a-InGaZnO4 cooled at a rate of 270 × 10¹² K/s, O atom (bonded to 2 In, 1 Ga and 1 Zn at 1.84 to 2.20 Å), pristine, quenched model 7 / r²SCAN with semicore states (remark: such values missed their lab check; a learned potential made the glass) / nuclear quadrupole coupling constant C_Q of ¹⁷O: 2.98 MHz